First-principles data

Calculations on Ga substituting for As (5-fold site) in LaRhCoAs2 in P4/nmm (25% Ga) with hybrid DFT (HSE06) yield a N(E) within ~0.4 eV of EF of 0.317 states/eV per atom.

With BEEF-vdW, we obtain for Ni4TiZrTe6 in Pm a N(E) within ~0.4 eV of EF of 0.867 states/eV per atom and a mixing energy relative to TiNi2Te3 and ZrNi2Te3 in the P21/m structure of 2.053 meV/atom.

With optB86b-vdW, we obtain for substitutional P on the Sb site in Sc2SbBi in P63/mmc (P doping level: 25%) a N(E) within ~0.4 eV of EF of 0.323 states/eV per atom.

With rSCAN, we obtain for Al4In2CdLa in P4/mmm a N(E) within ~0.4 eV of EF of 0.350 states/eV per atom.

Calculations on a neutral Sc vacancy in Pt9HfSc2 in P4/mmm (supercell of 24 atoms) with DFT (r2SCAN) yield a N(E) within ~0.4 eV of EF of 0.672 states/eV per atom.

With DFT-LDA, we obtain for TiRh2Al8 in Immm a N(E) within ~0.4 eV of EF of 0.354 states/eV per atom.

Calculations on HfScN2 in P4/mmm with r2SCAN+SOC yield a N(E) within ~0.4 eV of EF of 0.216 states/eV per atom.

Calculations on substitutional Ag on the Pt site in Sn3Pt2 in P63/mmc (Ag doping level: 25%) with HSEsol yield a N(E) within ~0.4 eV of EF of 0.280 states/eV per atom.

Calculations on substitutional Sb on the Se site (site 4 of 4) in TaZr2HfSe8 in C2/m (1 of 16 replaced) with rVV10 yield a N(E) within ~0.4 eV of EF of 0.402 states/eV per atom.

Calculations on substitutional Ba on the Sr site in SnZn4Au3Sr2 in P-4m2 (Ba doping level: 12.5%) with DFT (PBEsol) yield a N(E) within ~0.4 eV of EF of 0.448 states/eV per atom.

Calculations on Hf3VN4 in R-3m with HSE03 yield a N(E) within ~0.4 eV of EF of 0.326 states/eV per atom.

Calculations on SnGe3Si in R3m with r2SCAN+rVV10 yield a N(E) within ~0.4 eV of EF of 0.046 states/eV per atom.

With r2SCAN+SOC, we obtain for BiLa4P2Te in P2/m a N(E) within ~0.4 eV of EF of 0.344 states/eV per atom.

Calculations on Pd5AuSb in P4/mmm with DFT (PBEsol) yield a N(E) within ~0.4 eV of EF of 0.570 states/eV per atom.

Calculations on substitutional Cd on the Al site in A15 AlNb3 in Pm-3n (Cd doping level: 25%) with SCAN yield a N(E) within ~0.4 eV of EF of 1.164 states/eV per atom.

Calculations on Ca2Rh2Fe2As3P in C2 with DFT (r2SCAN) (remark: doubtful: it relaxed to a cell whose proportions differ from the given one's by over 8%) yield a N(E) within ~0.4 eV of EF of 0.458 states/eV per atom and a mixing energy relative to CaRhFeP2 and CaRhFeAs2 in the I-4m2 structure of -0.632 meV/atom.